First-principles data

Compound, System, Method, Remark, "Segregation energy from its most stable form, off the lattice sites beside an empty Co site, in bulk CoSi2 (negative if bound) [eV]"
Mg substituting for Co at the Σ11 (113)[1-10] symmetric tilt grain boundary in fluorite CoSi2, "substituting for Co 3.6 Å from the boundary plane, one solute atom per 0.94 nm²", r2SCAN, not checked against measurements, -0.60